Computed values

| Formula | Space group | Method | Remark | ΔE_mix vs. P3121 CdSe and P3121 MgSe [meV/atom] |
|---|---|---|---|---|
| MgCd2Se3 | C2 | GAM | doubtful: it includes the strain energy of another functional's geometry | 7.480 |
| monoclinic CdMg2Se3 | C2/m | DFT-PBEsol | doubtful: a label or description may not fit the structure that was computed | 17.26 |